Calculated properties

r²SCAN predicts that NaLiGa₃ (Cmcm) has a formation energy of -0.24 eV atom⁻¹.

r2SCAN+rVV10 gives Cs₆AuH₂Br₃ (C2/m) an energy separation between the two highest valence bands of 0.01 eV.

r²SCAN predicts that CaSc2Ga6 (P6/mmm) has a V_zz at the Ca nucleus of 0.03 ×10²¹ V/m², a V_zz at the Sc nucleus of -0.76 ×10²¹ V/m², a quadrupole asymmetry parameter for scandium of 0.00, a magnitude of the Sc quadrupole coupling constant of 4.04 MHz, a Sc NQR frequency ν_NQR (highest line) of 0.866 MHz and a V_zz at the Ga nucleus of 4.71 ×10²¹ V/m².

r²SCAN gives Li₃Ag(NO₃)₄ (R32) a V_zz at the Li nucleus of 0.015 ×10²¹ V/m², a quadrupole asymmetry parameter for lithium of 0.46, a magnitude of the Li quadrupole coupling constant of 0.015 MHz, a Li NQR frequency ν_NQR (highest line) of 0.008 MHz, a V_zz at the Ag nucleus of -2.51 ×10²¹ V/m² and a quadrupole asymmetry parameter for silver of 0.00.

r2SCAN+U shifted to the HSE06 gap predicts that V₂O₃F (Amm2) has a long-wavelength limit of the optical refractive index n_∞ of 2.49, a high-frequency dielectric constant of 6.20, a n(589 nm) of 3.22, an optical birefringence (λ → ∞) of 0.205, an optical anisotropy Δn (589 nm) of 0.420 and a threshold energy for direct absorption of 1 per micrometer of 2.12 eV.

r2SCAN+rVV10 gives KTlAs₂ (Pm) a computed band-gap energy of 0.00 eV.

r²SCAN predicts that Pt₃B₂ (R3̄c) has an elastic shear modulus of 82.9 GPa, a Young's modulus of elasticity of 225 GPa, a Poisson ratio of 0.35, a theoretical density of 16.4 g cm⁻³, a bulk modulus B of 250 GPa and an A^U of 0.95.

r²SCAN gives SrPdIn₃ (I4mm) a formation energy of -0.59 eV atom⁻¹.

r²SCAN predicts that Sc₃RhInGa₂Ge₂ (Amm2) has an unscreened plasma energy of the conduction electrons of 2.70 eV, a ħω of the lowest plasmon of 15.13 eV, an opaque-surface solar absorptance α_sol of 50 %, a daylight transmission at 10 nm thickness of 21 %, a hyperbolic window width of 0.00 eV and a mean imaginary dielectric constant ε₂ due to interband transitions at wavelengths of 800 to 2500 nm of 17.

r2SCAN+U predicts that AcMo3(BO3)4 (R32) has a formation energy of -2.62 eV atom⁻¹.

r2SCAN+rVV10 predicts that Na3Pu3SnSe8 (R-3m) has a ħω_p of 1.04 eV, a root mean square (RMS) electron velocity on the Fermi surface of 1.39 ×10⁵ m/s, a ρ·λ of 153 ×10⁻¹⁶ Ω m², a plasma frequency along the direction where it is lowest of 0.39 eV, a highest plasma frequency ω_p in any direction of 1.24 eV and an electrical resistivity times electron mean free path (ρ·λ) for transport along the best axis of 110 ×10⁻¹⁶ Ω m².

r2SCAN+rVV10 gives PbHS (P21/c) an electron band mass of 0.29 m_e.